According to HSE06, oxygen vacancy defect in a monoclinic-phase HfO2(010) capacitor with top and bottom TiN(001) electrodes and 3.7 more oxygen atoms per nm² (4.7 Å from the electrode's outer plane at interface 1, in the monoclinic HfO2, at a site bonded to 3 Hf, 9.4×10¹³ per cm²) (remark: one site in one model; includes a wider rearrangement of the stack; not checked against measurements) has a formation energy with the electron reservoir at the electrode Fermi level and O2 molecules as the atomic reservoir of 4.63 eV, an electrode scavenging energy for this O, substituting an interior N that is pushed to or towards the interface, negative if favorable of 5.66 eV, an energy to transfer this site's O onto an already vacant N site of the electrode (negative if energetically favourable) of 0.83 eV and a ΔE for O transfer from this site to the nearest interface (negative = exothermic) of 2.48 eV.

At the HSE06 level, the O vacancy in W(110)/m-HfO2(010)/W(110) (9.7 Å from the electrode's outer plane at interface 1, in the monoclinic HfO2, at a site bonded to 3 Hf, 9.4×10¹³ per cm²) (remark: one site in one model; not checked against measurements) shows a formation energy with the electron reservoir at the electrode Fermi level and O2 molecules as the atomic reservoir of 6.45 eV, an energy to transfer this site's O into an inner interstitial site of the electrode (negative if energetically favourable) of 7.11 eV and a ΔE for O transfer from this site to the nearest interface (negative = exothermic) of 1.67 eV.